crystal  symmetry  case  theory  remark  result
cubic ordered Mg0.5Zn0.5Al2O4  F-43m, No. 216  -  MACE-MPA-0+D3(BJ) (machine-learned potential)  -  bulk modulus B_0 204 GPa
tetragonal VTiO4  I-4m2, No. 119  -  PBE  -  heat of formation -2.62 eV atom⁻¹
Ga3In3SeS2Te3  -  freestanding sheet  PBE  doubtful  electron affinity (EA) 4.43 eV
rhombohedral B2CTe  R3m, No. 160  freestanding sheet, layer count 3  LDA  -  DOS within ~0.2 eV of E_F 0.222 states/eV per atom
tetragonal SnZnCu2S4  I-4, No. 82  In dopant on a Sn site, on 1 of 4 sublattice sites  PBEsol  -  cell length a 5.367 Å; unit cell dimension c 10.82 Å; average distance from the dopant site to its 4 nearest neighbors 2.463 Å; volumetric strain based on volume per atom -0.113 %
Td-IrTaTe4  -  freestanding sheet, layer count 2  PBE+D3(BJ)  -  cleavage energy E_cl 0.62 J/m2
hexagonal Au5Sr  P6/mmm, No. 191  -  PBE  -  heat of formation -0.46 eV atom⁻¹
rhombohedral ordered Ga0.5Al1.5O3  R3, No. 146  Zn dopant on an Al site (site 1 of 3), on 1 of 12 sublattice sites  LDA  doubtful: it includes the strain energy of another functional's geometry  energy of substitution 6.27 eV